Computed values

Nb3Ta [No. 223] by TPSS → heat of formation 0.08 eV per atom